1. C [Fd-3m], Ag on C's site, neutral, 3 unpaired electrons, 1e20 defects/cm³: r2SCAN + T-matrix and Boltzmann transport (remark: this method missed its lab check; leaves out scattering by the defect's spin or reorientation) lattice thermal conductivity at 300 K (free paths limited by boundaries to 20 nm) 62.7 W/(m K), lattice thermal conductivity at 300 K (free paths limited by boundaries to 100 nm) 172 W/(m K), lattice thermal conductivity at 300 K (free paths limited by boundaries to 1000 nm) 329 W/(m K)
2. cubic boron arsenide [#216], molybdenum at the boron position, charge -1, no free-carrier scattering: HSE06 (partly with r2SCAN force constants) + T-matrix and Boltzmann transport (remark: the same calculation in r2SCAN missed its lab check on dopants that give free carriers; from a small supercell, whose images affect the defect strongly) lattice thermal conductivity at 300 K (1e17 defects/cm³) 1580 W/(m K), lattice thermal conductivity at 300 K (1e18 defects/cm³) 1250 W/(m K), lattice thermal conductivity at 300 K (1e19 defects/cm³) 512 W/(m K), lattice thermal conductivity at 300 K (1e20 defects/cm³) 133 W/(m K), lattice thermal conductivity at 300 K (1e21 defects/cm³) 42.3 W/(m K)
3. rutile SnO2 [P42/mnm], Si on Sn's site, neutral, 1e20 defects/cm³: r2SCAN + T-matrix and Boltzmann transport (remark: this method missed its lab check) lattice thermal conductivity at 300 K (perpendicular to c) 33.8 W/(m K), lattice thermal conductivity at 300 K (along c) 47.3 W/(m K)
4. 4H-silicon carbide, gadolinium at the silicon position, 4H polytype, quasi-cubic (k) Si site, charge -1, no free-carrier scattering, 1e20 defects/cm³, averaged over directions: HSE06 (partly with r2SCAN force constants) + T-matrix and Boltzmann transport (remark: the same calculation in r2SCAN missed its lab check on dopants that give free carriers; the defect's scattering is probably a little low; from a small supercell, whose images affect the defect strongly) lattice thermal conductivity at 300 K (with only the defect's force-constant change) 198 W/(m K)
5. wurtzite zinc oxide [#186], sodium at the zinc position, charge -1, no free-carrier scattering, 1e20 defects/cm³, averaged over directions: PBEsol (partly with r2SCAN force constants) + T-matrix and Boltzmann transport (remark: the same calculation in r2SCAN missed its lab check on dopants that give free carriers; the defect's scattering is probably a little low) lattice thermal conductivity at 300 K (free paths limited by boundaries to 20 nm) 9.42 W/(m K), lattice thermal conductivity at 300 K (free paths limited by boundaries to 100 nm) 17.8 W/(m K), lattice thermal conductivity at 300 K (free paths limited by boundaries to 1000 nm) 28.7 W/(m K)
6. silicon-I, substitutional iron atom, charge -1, 1 unpaired electron, no free-carrier scattering, 1e20 defects/cm³: r2SCAN + T-matrix and Boltzmann transport (remark: this method missed its lab check on dopants that give free carriers; leaves out scattering by the defect's spin or reorientation; rough, as its electronic state depends on the k-points) lattice thermal conductivity at 300 K (free paths limited by boundaries to 20 nm) 12.6 W/(m K), lattice thermal conductivity at 300 K (free paths limited by boundaries to 100 nm) 23.0 W/(m K), lattice thermal conductivity at 300 K (free paths limited by boundaries to 1000 nm) 31.0 W/(m K)
7. monoclinic hafnium oxide, molybdenum at the hafnium position, charge +2, no free-carrier scattering, 1e20 defects/cm³, averaged over directions: PBEsol (partly with r2SCAN force constants) + T-matrix and Boltzmann transport (remark: the same calculation in r2SCAN missed its lab check on dopants that give free carriers; the defect's scattering is probably a little low; the host's anharmonic force constants fit less well than usual) lattice thermal conductivity at 300 K (with only the defect's force-constant change) 11.8 W/(m K)
8. bixbyite In2O3 [Ia-3], interstitial Al, charge +3, no free-carrier scattering, 1e20 defects/cm³: PBEsol (partly with r2SCAN force constants) + T-matrix and Boltzmann transport (remark: the same calculation in r2SCAN missed its lab check on dopants that give free carriers; the defect's scattering is probably a little low) lattice thermal conductivity at 300 K (free paths limited by boundaries to 20 nm) 2.80 W/(m K), lattice thermal conductivity at 300 K (free paths limited by boundaries to 100 nm) 4.02 W/(m K), lattice thermal conductivity at 300 K (free paths limited by boundaries to 1000 nm) 6.28 W/(m K)